Computed values

Compound, Symmetry, System, Functional, Remark, Result
Al4As2PSb, R3m, uniaxially strained by +3% along [0001], SOGGA, doubtful: the gap is so narrow that the bands may be crossed or inverted, calculated band gap 0.09 eV
HfNi4Au, F-43m, -, PBEsol, -, resistivity at 300 K 12.9 μΩ cm